Formula  System  Theory  Remark  NQCC C_Q for ¹⁷O [MHz]
amorphous InGaZnO$_4$ (a-InGaZnO$_4$)  O atom (bonded to 1 In, 1 Ga and 1 Zn; 3.20 Å from the defect) at interstitial H (charge -1; as a hydroxyl; nearest metals Zn at 2.4 Å, Ga at 2.4 Å, Zn at 2.7 Å, In at 3.1 Å and In at 3.3 Å)  LAK on r2SCAN geometries  such values missed their lab check; a learned potential made the glass; metals trap two of the electrons, and in HSE06 such forms are almost never as stable as charge +1; includes a lasting rearrangement of the glass  4.17